{"compound": "clean α-quartz SiO2(0001) terminated with Si–O–Si bridges", "system": "reaction ZrCl4 → ZrCl3* + Cl* (dissociative adsorption), cell area 1.44 nm²", "method": "r²SCAN+rVV10", "remark": "charges from the smooth valence density", "net charge on the reacting Si atom from Bader analysis of the transition state [e]": 3.14, "net charge on the reacting O atom from Bader analysis of the transition state [e]": -1.48, "net charge on the reacting Zr atom from Bader analysis of the transition state [e]": 2.46, "net charge on the reacting Cl atom from Bader analysis of the transition state [e]": -0.71}